Simulation summary

Task: estimate the DFT-PBEsol result for gupeiite (Fe3Si).
Answer: magnetic moment per atom 1.21 μB/atom
As measured, it has a saturation moment per atom of 1.2 μB (DO3, extrapolated to 0 K).

Q: What does DFT-PBE give for the (010) surface of ZrTiGe2 [Amm2, No. 38] (5.8 Å film)?
A: The surface energy σ is 1.51 J/m².

Task: estimate the r2SCAN+D3(BJ) result for W3VS8 [Pmm2, No. 25].
Answer: DOS within ~0.4 eV of EF 0.218 states/eV per atom

Task: estimate the DFT-PBEsol result for the (001) surface of KFeCl3 [Pnma, No. 62] (21.3 Å film).
Answer: surface energy σ 0.25 J/m²

Task: estimate the DFT-PBE result for a neutral Ti vacancy in FeB-type TiSi [Pnma] (32-atom cell, Si-rich).
Answer: E_f 1.71 eV

Task: estimate the PBE+D3(BJ) result for a 2D sheet of HfZrVSe6 [P3m1, No. 156] (1 layer) (remark: doubtful).
Answer: work function Φ 5.52 eV

Task: estimate the rev-vdW-DF2 result for ScGeSbTe4 [Cm].
Answer: lattice parameter a 7.249 Å, b 4.183 Å, lattice parameter c 14.03 Å, mass density 5.939 g/cc, avg. NN distance rNN 2.913 Å and average bond length from Te to its 3 closest atoms 2.921 Å

Q: What does rev-vdW-DF2 give for a sheet of ZnSnS2 [R3m] (4 layers) (remark: doubtful)?
A: The E_vac − E_CBM is 4.59 eV.

Task: estimate the DFT (LDA) result for Nb2Cd3P4 [P-43m].
Answer: DOS within ~0.4 eV of EF 0.590 states/eV per atom

Task: estimate the DFT-PBE result for HfSiC2 [P3m1, No. 156].
Answer: second-order elastic constant C13 101.8 GPa, second-order elastic constant C33 364.0 GPa, second-order elastic constant C44 14.63 GPa and Voigt-Reuss-Hill Poisson ratio ν_VRH 0.367

Q: What does DFT-PBEsol give for a 2D sheet of 1T-TiSe2 (1 layer)?
A: The DOS within ~0.2 eV of EF is 0.313 states/eV per atom.

Q: What does rigid-ion Morse (force field) give for the (010) surface of MgZnO2 [C2/m] (6.0 Å film)?
A: The surface energy σ is 1.96 J/m².